[r2SCAN0] spinel CdAl2O4 (Fd-3m): low-frequency dielectric constant = 8.7
[r2SCAN+rVV10] Ca6Bi3O (Cmc21): cell volume per atom = 33.0 A^3/atom
[DFT-HSE06] Be4Te3Se (P-43m): theoretical minimum direct band gap = 2.68 eV
[DFT-r2SCAN] Fe2Ni3 (C2/m): width of the energy window where the principal components of Re ε differ in sign = 0.00 eV, chroma √(a*² + b*²) = 2, L* = 84, a* = 0.00, b* color value (+ yellow, − blue) = 2, minimum principal-axis plasma energy ħω_p,min = 6.21 eV
[DFT-r2SCAN] Sc2AsS (I41/amd): shear modulus = 66 GPa, tensile modulus = 161 GPa
[DFT-r2SCAN] (110) NiTi2O5 surface (Cmcm): VBM depth below vacuum = 6.17 eV
[DFT-r2SCAN] CaHgSi2P4 (I-4), (100) surface: surface formation energy = 0.67 J m-2
[strained cells' levels (r2SCAN, without spin-orbit coupling)] Cd2BeTe3 (Cc): deformation potential constant E_1 for electrons = 5.7 eV